DFT results

crystal & space group & case & method & remark & result \\
\hline
Al-O bond breaking by H$_2$PO$_4$⁻(aq) in Al$_2$O$_3$ modeled as an Al(OH)$_2$(H$_2$O)-OAl(OH)$_2$(H$_2$O) cluster & - & plus 3 explicit H2O, etchant conc. 1 M, route beginning with attachment of the incoming group to the metal & B3LYP-D4/C-PCM & this method missed its lab check; the metal has fewer neighbors than in many solids, so may react far more easily than its film; the metal may hold too few waters; ωB97M-V's barriers on metals are below measured ones; forms with a further bridge, which can be much lower, were left out & increase in Gibbs energy at 25 °C across the pair of points setting the barrier in ωB97M-V 45.0 kJ/mol \\
gas-phase reaction InBr3(NH3) → InBr3 + NH3 & - & - & a collision-limit estimate on r2SCAN-D4//PBE0-D3(BJ) & not checked against measurements & upper-limit estimate of log10(k$_∞$ / s⁻¹) at T = 200 °C 4.7; upper-limit estimate of log10(k$_∞$ / s⁻¹) at T = 300 °C 6.8; upper-limit estimate of log10(k$_∞$ / s⁻¹) at T = 400 °C 8.3 \\
wurtzite cadmium selenide & P6$_3$mc, #186 & P-for-Cd substitution & hybrid DFT (HSE06) & - & nearest-neighbour P–Se distance, charge state +3 2.24 Å; phosphorus displacement from the lattice site in the +3 charge state 0.01 Å; nearest-neighbour P–Se distance, charge state +1 2.31 Å; phosphorus displacement from the lattice site in the +1 charge state 1.61 Å \\
amorphous InGaZnO_x (In/Ga/Zn molar ratio 1/2/1) & - & O atom (bonded to 1 In and 2 Ga; 2.92 Å from the defect) at an O vacancy (charge +2; the missing O was bonded to 1 In and 2 Ga; nearest metals Ga at 2.1 Å, In at 2.4 Å, Ga at 2.5 Å, Ga at 3.2 Å and Ga at 3.4 Å) & DFT (r2SCAN) & such values missed their lab check; a learned potential made the glass & ¹⁷O quadrupolar coupling constant C_Q 5.13 MHz; asymmetry η$_Q$ of the quadrupole coupling tensor 0.36 \\